Compound & System & Theory & Remark & Result \\
\hline
Cl* on Mo(321) with 9.0 pre-adsorbed Cl* per nm² & 1.11 nm² cell & r2SCAN+rVV10//rev-vdW-DF2 & the same calculation in rev-vdW-DF2 missed its lab check on clean surfaces; the layer rearranges into a higher form than its reference, and a lower one may exist & adsorption energy (negative if bound) -3.40 eV; change in adsorption energy from the clean surface (positive if weaker) 1.49 eV \\
bare (0001) face of ruthenium & HfCl4 adsorbed on a full inhibitor layer of thiophene (bound by thiophene → C4H4S*; 2.5 per nm²), 1.57 nm² cell & r2SCAN+rVV10 & - & shortest distance from the molecule's Cl to the surface's Ru 2.55 Å; shortest distance from the molecule's Hf to an inhibitor's S 2.75 Å; height of the precursor's Hf above the undisturbed layer's top heavy atom 1.3 Å; net Bader charge of the adsorbed molecule -0.13 e \\
isolated neutral Ca–Sc diatomic system & lowest electronic state found, the interaction energy over the bare nuclei's repulsion & scalar-relativistic r2SCAN & not checked against measurements & screening function (0.2 Å apart) 0.269; screening function (0.25 Å apart) 0.214; screening function (0.3 Å apart) 0.169; screening function (0.35 Å apart) 0.135; screening function (0.4 Å apart) 0.109; screening function (0.45 Å apart) 0.0892 \\
gaseous HfCl3(NMe2) & name: trichloro(dimethylamido)hafnium & ωB97X-D3(BJ) & - & Hirshfeld charge on the Hf atom 0.66 e; least positive Hirshfeld charge on one Cl atom -0.21 e; most positive Hirshfeld charge on one Cl atom -0.19 e; Hirshfeld charge on the dimethylamido ligand -0.04 e \\
boron-doped wurtzite AlN (8.33% of cation sites) & (0001) film at +3% biaxial strain, one quasi-random Al44B4N48 cell & r2SCAN+rVV10 & - & effective coordination number of Al 4.0; mean bond length of Al 1.911 Å; effective coordination number of B 3.9; mean bond length of B 1.679 Å; effective coordination number of N 3.8; mean bond length of N 1.877 Å \\
amorphous gallium zinc oxide (Ga:Zn = 5:1 in atomic ratio) with interstitial oxygen & at a site where it rests at charge 0 as a peroxide ion, with O bonded to Ga at 1.93 Å, Ga at 1.95 Å, and O bonded to Ga at 2.02 Å, Ga at 2.04 Å & HISS & a learned potential made the glass; not checked against measurements, and a related check on crystals missed; one site in one model; includes a lasting rearrangement of the glass & transition level below conduction band (0/-2) 2.25 eV; transition level above valence band (0/-2) 2.00 eV \\
gas-phase dissociative ionization e⁻ + Pd(allyl)(NH2) → Pd(allyl) + NH2⁺ + 2 e⁻ & - & B2GP-PLYP-D3(BJ)//ωB97X-D3(BJ) & not checked against measurements & thermochemical threshold energy at 0 K 14.13 eV \\
a-InGaZnO (In:Ga:Zn = 3:1:2) & O atom (bonded to 2 Ga and 1 Zn at 1.83 to 1.96 Å), defect-free, quenched sample 1 & HSE06 on r2SCAN geometries & such values missed their lab check; a learned potential made the glass & quadrupole coupling C_Q of ¹⁷O 5.53 MHz \\